r2SCAN+rVV10 gives octylphosphonic acid adsorbed on amorphous HfO<sub>2</sub> surface bearing 6.7 OH groups per nm² (2.39 nm² cell) (remark: not checked against measurements; one patch of a glass that a learned potential made) an adsorption energy for molecular (undissociated) adsorption, negative if favourable of -2.39 eV.